Computed values

sphalerite-type CdSe, +1.5% uniaxial strain along [111]; hybrid DFT (HSE06); lattice constant a: 6.161 Å; mass per unit volume: 5.436 g cm⁻³; mean nearest-neighbour distance: 2.666 Å; smallest first-neighbour distance of selenium: 2.666 Å; longest center-to-vertex distance in the Se coordination polyhedron: 2.675 Å; average transverse strain: -0.431 % [lab value: unstrained CdSe (zinc blende, F-43m): density = 5.66 g/cm³; unstrained CdSe (β (cubic), F-43m): a = 6.05 Å]